Compound  Space group  Case  Method  Remark  Result
In3B2PAs4  Imm2  (100) surface, 5.7 Å film  mBEEF  -  average DOS within approximately ±0.2 eV of the Fermi level 0.137 states/eV per atom
ZrAu2Al (10-10)  P63/mmc  11.5 Å film  MS-B86bl  -  average DOS within approximately ±0.2 eV of the Fermi level 0.533 states/eV per atom
Ca4YIn5  P4/mmm  (110) surface, 8.0 Å film  HSE  doubtful  average DOS within approximately ±0.2 eV of the Fermi level 0.616 states/eV per atom
MoPd2  R-3m  -  r2SCAN+rVV10  -  average DOS within approximately ±0.2 eV of the Fermi level 0.991 states/eV per atom; Fermi-surface average of vF 4.390 10⁵ m/s
Ta2WCu  -  (110)-oriented slab, about 9 Å thick  HSE  -  average DOS within approximately ±0.2 eV of the Fermi level 0.602 states/eV per atom
RbCo3O6  -  (010)-oriented slab, about 13 Å thick (on the ordered crystal's own axes)  r²SCAN  -  average DOS within approximately ±0.2 eV of the Fermi level 0.310 states/eV per atom; spin polarisation in the vicinity of the Fermi level -99.73 %; largest local magnetic moment (spin contribution) 2.069 μ_B
Ti2Bi (100)  I4/mmm  10.2 Å film  GGA-PBEsol  -  average DOS within approximately ±0.2 eV of the Fermi level 1.547 states/eV per atom
ZrOsAs  P-62m  (10-10) surface, 17.0 Å film  rev-vdW-DF2  -  average DOS within approximately ±0.2 eV of the Fermi level 0.537 states/eV per atom
HfTi6Sn4  R-3m  (10-11) surface, 9.5 Å film  GGA-PBEsol  -  average DOS within approximately ±0.2 eV of the Fermi level 1.060 states/eV per atom
FePt2 (001)  I4/mmm  5.7 Å film  r²SCAN  -  average DOS within approximately ±0.2 eV of the Fermi level 0.600 states/eV per atom; spin polarisation in the vicinity of the Fermi level -39.04 %; largest local magnetic moment (spin contribution) 3.430 μ_B; μ_orb of the most magnetic element 0.021 μ_B
Hf4PdCu (110)  P4/mmm  11.2 Å film  N12  -  average DOS within approximately ±0.2 eV of the Fermi level 0.766 states/eV per atom
WAs (110)  I41md  7.1 Å film  r²SCAN  -  average DOS within approximately ±0.2 eV of the Fermi level 0.502 states/eV per atom
RhAl3 (11-20)  P63/mmc  8.5 Å film  HISS  -  average DOS within approximately ±0.2 eV of the Fermi level 0.215 states/eV per atom
Rh8Pt  I4/mmm  -  LDA  -  average DOS within approximately ±0.2 eV of the Fermi level 1.396 states/eV per atom
Ba2CaReO6 (100)  I4/m  11.8 Å film  MGGAC  -  average DOS within approximately ±0.2 eV of the Fermi level 0.560 states/eV per atom
Sc5AuAl4 (110)  P4/mmm  7.1 Å film  HSEsol  -  average DOS within approximately ±0.2 eV of the Fermi level 0.613 states/eV per atom
BaLa2Pt (11-20)  R-3m  4.2 Å film  HISS  -  average DOS within approximately ±0.2 eV of the Fermi level 1.225 states/eV per atom
IrAl3  Cmcm  -  MS-B86bl  -  average DOS within approximately ±0.2 eV of the Fermi level 0.209 states/eV per atom
Mg3PtAu2  P4/mmm  (110) surface, 9.0 Å film  LDA  doubtful  average DOS within approximately ±0.2 eV of the Fermi level 0.409 states/eV per atom
AgIn (100)  P21/m  6.5 Å film  GGA-PBEsol  doubtful  average DOS within approximately ±0.2 eV of the Fermi level 0.530 states/eV per atom
ZrAuZn2  -  (110)-oriented slab, about 9 Å thick, with Ga for the outermost Zn  HSE  -  average DOS within approximately ±0.2 eV of the Fermi level 0.348 states/eV per atom
YAgAl  P-6m2  -  LDA  -  average DOS within approximately ±0.2 eV of the Fermi level 0.574 states/eV per atom
Hf5MoFe4 (110)  P4/mmm  8.8 Å film  GGA-PBEsol  -  average DOS within approximately ±0.2 eV of the Fermi level 1.068 states/eV per atom; spin polarisation in the vicinity of the Fermi level -19.47 %; largest local magnetic moment (spin contribution) 1.022 μ_B
CaPt2 (10-10)  P63/mmc  13.9 Å film  HSE  -  average DOS within approximately ±0.2 eV of the Fermi level 0.481 states/eV per atom
BaNbRhAs2 (100)  I-4m2  12.2 Å film  GGA-PBEsol  -  average DOS within approximately ±0.2 eV of the Fermi level 0.592 states/eV per atom
Ti6Ru5Ir (001)  Immm  6.5 Å film  HISS  -  average DOS within approximately ±0.2 eV of the Fermi level 0.533 states/eV per atom
Hf2Mo2C3  C2/m  -  GGA-PBEsol  -  average DOS within approximately ±0.2 eV of the Fermi level 0.412 states/eV per atom; modulus of rigidity (Hill average) 136.8 GPa; Hill Young's modulus EH 342.0 GPa; νH 0.250; polycrystalline longitudinal sound velocity 6.074 km/s; polycrystalline transverse sound velocity 3.506 km/s
Y2Hf2Ir3  R-3m  (10-11) surface, 3.9 Å film  HISS  -  average DOS within approximately ±0.2 eV of the Fermi level 0.676 states/eV per atom
Au2Ag3Cu2  Cmmm  -  r2SCAN+SOC  -  average DOS within approximately ±0.2 eV of the Fermi level 0.274 states/eV per atom
Fe8Co2Si (100)  C2/m  20.6 Å film  HSE  -  average DOS within approximately ±0.2 eV of the Fermi level 0.297 states/eV per atom; spin polarisation in the vicinity of the Fermi level -18.74 %; largest local magnetic moment (spin contribution) 3.213 μ_B
LaCuCoP2 (100)  I-4m2  3.9 Å film  HSEsol  -  average DOS within approximately ±0.2 eV of the Fermi level 0.237 states/eV per atom
Pt4Cu5  I4/mmm  -  GGA-PBEsol  -  average DOS within approximately ±0.2 eV of the Fermi level 0.744 states/eV per atom; modulus of rigidity (Hill average) 69.72 GPa; Hill Young's modulus EH 189.2 GPa; elastic constant C11 339.7 GPa; elastic constant C12 127.5 GPa; elastic constant C13 191.5 GPa